We ran PBEsol on Cl substituting for S (site 2 of 4) in a sheet of Sn3S4Se2 (1 in 12) (remark: doubtful) and found that its electron work function is 5.2 eV.